Calculated properties

According to PBEsol+D3(BJ), the (11-20) rhombohedral ordered Cd0.2Zn0.8S0.4Te0.6 surface (R3m, #160) (film 8.3 angstroms in thickness) (remark: doubtful: it includes the strain energy of another functional's geometry) has a surface energy of 0.58 J/m2.
At the r2SCAN meta-GGA level, the (0001) surface of Hf3ZrIn3 (P63/m) (5.0 Å film) shows a surface energy of 1.27 J/m2.
According to GAM, the (10-10) rhombohedral Sc-Pd-Zn-In compound Sc2Pd4ZnIn surface (R-3m, #166) (film 6.5 angstroms in thickness) (remark: doubtful: it includes the strain energy of another functional's geometry) has a surface energy of 1.42 J/m2.
At the DFT-LDA level, the (10-10) hexagonal U-Ni-Al compound U2Ni3Al surface (P6_3/mmc, #194) (film 13.4 angstroms in thickness) (remark: doubtful: it includes the strain energy of another functional's geometry) shows a surface energy of 2.28 J/m2.
At the MACE-MPA-0 (machine-learned potential) level, the (100) tetragonal Ca1 Ge1 Pt1 Si2 surface (I4mm, #107) (film 8.5 angstroms in thickness) shows a surface energy of 0.81 J/m2.
At the HSE06 hybrid DFT level, the (010) orthorhombic La-Ni-Al compound LaNi2Al5 surface (Immm, #71) (film 7.0 angstroms in thickness) (remark: doubtful: it includes the strain energy of another functional's geometry) shows a surface energy of 1.72 J/m2.
According to r2SCAN+SOC, the (100) surface of Zr2TiN (Immm) (8.2 Å film) (remark: doubtful: it includes the strain energy of another functional's geometry) has a surface energy of 2.38 J/m2.
At the HSEsol level, the (110) tetragonal Mn-Fe-Pd-Ni compound Mn2Fe3Pd3Ni2 surface (P4mm, #99) (film 3.8 angstroms in thickness) (remark: not the ground state; doubtful: it includes the strain energy of another functional's geometry) shows a surface energy of 1.79 J/m2.
According to GGA-PBEsol, the (11-20) hexagonal lithium niobium vanadium selenide Li2NbVSe4 surface (P-6m2, #187) (film 5.1 angstroms in thickness) has a surface energy of 1.03 J/m2.
At the r2SCAN+SOC level, the (110) surface of Sr2P (Fd-3m) (11.0 Å film) (remark: doubtful: it includes the strain energy of another functional's geometry) shows a surface energy of 0.68 J/m2.
According to SevenNet-0 (machine-learned potential), the (001) monoclinic Cu1 Ga1 O1 S1 surface (P2_1/c, #14) (film 14.7 angstroms in thickness) has a surface energy of 0.46 J/m2.
According to GGA-PBEsol, the (11-20) hexagonal Mg-Ga compound MgGa surface (P-6m2, #187) (film 4.7 angstroms in thickness) has a surface energy of 0.73 J/m2.
At the r2SCAN meta-GGA level, the (10-11) hexagonal Mo-Ni compound MoNi2 surface (P6/mmm, #191) (film 10.2 angstroms in thickness) shows a surface energy of 2.81 J/m2.
At the BEEF-vdW level, the (010) orthorhombic mercury zinc sulfide HgZn2S3 surface (Fdd2, #43) (film 5.9 angstroms in thickness) (remark: doubtful: it includes the strain energy of another functional's geometry) shows a surface energy of 0.39 J/m2.
According to PET-OMAD-S (machine-learned potential), the (010) monoclinic Li1 S1 Sb1 surface (P2_1/m, #11) (film 10.9 angstroms in thickness) (remark: doubtful: the cells may differ in a second way, such as a distortion that only some of them made, so their differences needn't come from the stated change) has a surface energy of 0.43 J/m2.
At the r2SCAN meta-GGA level, the (100) orthorhombic C1 Si2 Sn1 surface (Fmm2, #42) (film 9.2 angstroms in thickness) shows a surface energy of 1.05 J/m2.
According to vdW-DF2, the (10-10) hexagonal Y-Fe-Sn compound Y6FeSn2 surface (P-62m, #189) (film 7.0 angstroms in thickness) (remark: doubtful: it includes the strain energy of another functional's geometry) has a surface energy of 1.00 J/m2.
At the HSEsol level, the (001) tetragonal magnesium copper phosphide MgCu4P2 surface (P4_2/mnm, #136) (film 3.7 angstroms in thickness) (remark: doubtful: it includes the strain energy of another functional's geometry) shows a surface energy of 0.89 J/m2.
According to r2SCAN meta-GGA, the (100) tetragonal Ag-Al compound AgAl surface (P4/mmm, #123) (film 10.0 angstroms in thickness) has a surface energy of 1.02 J/m2.
At the GGA-PBEsol level, the (010) orthorhombic zirconium tantalum molybdenum carbide Zr2Ta2MoC5 surface (Imm2, #44) (film 9.0 angstroms in thickness) shows a surface energy of 1.63 J/m2.
According to GGA-PBEsol, the (010) orthorhombic hafnium platinum silicide HfPtSi2 surface (Pmn2_1, #31) (film 5.7 angstroms in thickness) has a surface energy of 1.75 J/m2.
At the SevenNet-l3i5 (machine-learned potential) level, the (100) tetragonal Mn-Au-Ag compound MnAuAg surface (I4mm, #107) (film 8.3 angstroms in thickness) shows a surface energy of 1.11 J/m2.
At the HISS level, the (100) monoclinic Ba-Mg-In compound Ba2Mg6In surface (C2/m, #12) (film 10.6 angstroms in thickness) (remark: doubtful: it includes the strain energy of another functional's geometry) shows a surface energy of 0.48 J/m2.
According to GGA-PBEsol, the (10-10) hexagonal Mg-Zn-In compound Mg6ZnIn2 surface (P-62m, #189) (film 14.0 angstroms in thickness) has a surface energy of 0.71 J/m2.
At the DFT-LDA level, the (001) face of cubic calcium hexafluorotitanate (CaTiF6) (Fm-3m, #225) (film 12.3 angstroms in thickness) (remark: doubtful: it includes the strain energy of another functional's geometry) shows a surface energy of 0.36 J/m2.
At the optB86b-vdW level, the (001) surface of ScHfNi (Pnma) (15.3 Å film) (remark: doubtful: it includes the strain energy of another functional's geometry) shows a surface energy of 1.93 J/m2.
According to SOGGA, the (110) tetragonal Ti-Co-Zn compound Ti2CoZn surface (P4/mmm, #123) (film 4.2 angstroms in thickness) (remark: doubtful: it includes the strain energy of another functional's geometry) has a surface energy of 2.06 J/m2.
At the GGA-PBEsol level, the (110) monoclinic palladium gold telluride Pd8Au2Te surface (C2/m, #12) (film 3.9 angstroms in thickness) shows a surface energy of 1.69 J/m2.
At the HSE06 hybrid DFT level, the (110) tetragonal Ti-Nb-Zn compound Ti2NbZn3 surface (P4/mmm, #123) (film 7.9 angstroms in thickness) (remark: doubtful: it includes the strain energy of another functional's geometry) shows a surface energy of 2.01 J/m2.
According to GGA-PBEsol, the (010) monoclinic Pb3 S2 Te3 Zn2 surface (Cm, #8) (film 8.2 angstroms in thickness) has a surface energy of 0.28 J/m2.
At the r2SCAN+D3(BJ)-ATM level, the (010) monoclinic La-Pd-Au-Sn compound LaPdAuSn2 surface (P2_1/m, #11) (film 9.2 angstroms in thickness) shows a surface energy of 1.12 J/m2.
According to GGA-PBEsol, the (001) surface of LiCaAs (Pnma) (7.8 Å film) has a surface energy of 0.88 J/m2.